Calculated properties

CeIrSi3 (I4mm) by HSE12s (remark: doubtful) => magnetization M 0.20 Bohr magnetons per atom
gadolinium orthovanadate (P4/nbm), ε_[110] = -1%, uniaxial by HISS => magnetization M 1.17 Bohr magnetons per atom
MnZnS2 (P-4m2) by r2SCAN+rVV10 => magnetization M 0.00 Bohr magnetons per atom
Rb2VF4 (I4/mmm), under biaxial strain of -0.5% in the (001) plane by DFT-LDA => magnetization M 0.00 Bohr magnetons per atom
Ti3Cu4 (I4/mmm), +1% uniaxial strain along [001], other dimensions held by DFT (PBEsol) => magnetization M 0.05 Bohr magnetons per atom
Cr3Al (Pm-3n), same cell size and shape as Cr3Si by SCAN => magnetization M 0.00 Bohr magnetons per atom
TlCoCl3 (P63/mmc), -2.4% biaxial strain in the (10-10) plane, other dimensions held by DFT (PBEsol) => magnetization M 0.59 Bohr magnetons per atom
MnPdPt2O6 (Cmmm) by HISS (remark: not the ground state) => magnetization M 0.50 Bohr magnetons per atom
SrCr2C2 (I4/mmm) by HSE06 hybrid DFT => magnetization M 0.97 Bohr magnetons per atom
CrRu2Si (R-3m) by optB86b-vdW => magnetization M 0.00 Bohr magnetons per atom
MoV2S6 (R-3), same cell size and shape as MoSn2S6 by rVV10 => magnetization M 0.44 Bohr magnetons per atom
TaNi2 (P6/mmm), same cell size and shape as MoNi2 by r2SCAN+rVV10 => magnetization M 0.00 Bohr magnetons per atom